1. the reaction IrCp(CO)* → Ir(Cp)* + CO* on Al/Ir-terminated IrAl(110): RPBE//rev-vdW-DF2 forward barrier E_a,fwd, referenced to the adsorbed reactant 0.08 eV
2. loss of one Cl atom from adsorbed RhCl(PF3)2 to the Rh(111) surface, leaving Rh(PF3)2* and Cl*, at a NH precoverage of 3.8 per nm², simulation cell of 1.57 nm² in the surface plane: RPBE//rev-vdW-DF2 (remark: it may split as it lands) forward barrier E_a,fwd, referenced to the adsorbed reactant 0.34 eV
3. CHOH(ads) → HCO(ads) + H(ads) on the Mo(110) surface: r2SCAN+rVV10//rev-vdW-DF2 (remark: the same calculation in rev-vdW-DF2 missed its lab check) forward barrier E_a,fwd, referenced to the adsorbed reactant 0.69 eV
4. surface reaction cyclo[CH2CHCHCHCHCH](ads) → C6H6(ads) + H(ads) on Co(0001): RPBE//rev-vdW-DF2 forward barrier E_a,fwd, referenced to the adsorbed reactant 0.55 eV
5. reaction CH3CH2CH2CH* → CH3CH2CH2C* + H* on Si-terminated ZrSi2(021) (axes c < a < b): rev-vdW-DF2 (remark: this method missed its lab check) forward barrier E_a,fwd, referenced to the adsorbed reactant 0.75 eV
6. the reaction CH3CH(CH)CH3* → CH3CH(C)CH3* + H* on Al/Co-terminated CoAl(110): r2SCAN+rVV10//rev-vdW-DF2 (remark: the same calculation in rev-vdW-DF2 missed its lab check; the slab's lower magnetic state isn't used) forward barrier E_a,fwd, referenced to the adsorbed reactant 0.01 eV
7. the reaction HBr* → Br* + H* on Al/Sc-terminated Al3Sc(111): RPBE//rev-vdW-DF2 (remark: the saddle is mainly another motion than the bond's breaking) forward barrier E_a,fwd, referenced to the adsorbed reactant 0.01 eV, transition-state energy referenced to the vapour-phase reactant -0.02 eV
8. *CH3CH(CH3)N → *CH3C(CH3)N + *H on the Al/Ni-terminated NiAl(110) facet: r2SCAN+rVV10//rev-vdW-DF2 (remark: the same calculation in rev-vdW-DF2 missed its lab check) forward barrier E_a,fwd, referenced to the adsorbed reactant 0.79 eV
9. reaction Ru(Me-amd)2(CO)2* → Ru(CH3NC(CH3)NCH2)(Me-amd)(CO)2* + H* on Ru(0001) precovered with 5.0 O per nm², 1.59 nm² cell, Me-amd: N,N'-dimethylacetamidinate: r2SCAN+rVV10//rev-vdW-DF2 (remark: the same calculation in rev-vdW-DF2 missed its lab check on clean surfaces' barriers) forward barrier E_a,fwd, referenced to the adsorbed reactant 0.74 eV, transition-state energy referenced to the vapour-phase reactant -2.87 eV, coverage-induced shift of the transition-state energy from its clean-surface value, both relative to the gas phase 0.78 eV
10. the reaction CO* → C* + O* on Si-terminated TaSi2(10-12): RPBE//rev-vdW-DF2 forward barrier E_a,fwd, referenced to the adsorbed reactant 1.42 eV, transition-state energy referenced to the vapour-phase reactant 0.39 eV
11. transfer of SiH from adsorbed cyclo[C(CH3)(SiH)CHCHCHCH] to the Si-terminated (011) face of PtSi (axis order b < a < c) to leave an adsorbed MeCp ligand: rev-vdW-DF2 (remark: this method missed its lab check) forward barrier E_a,fwd, referenced to the adsorbed reactant 0.62 eV
12. the reaction cyclo[CH2CH2CH2CH2CH2CH2]* → cyclo[CH2CH2CH2CH2CH2CH]* + H* on Si-terminated hexagonal MoSi2(10-11): optB88-vdW//rev-vdW-DF2 (remark: the same calculation in rev-vdW-DF2 missed its lab check) forward barrier E_a,fwd, referenced to the adsorbed reactant 1.65 eV, transition-state energy referenced to the vapour-phase reactant 1.06 eV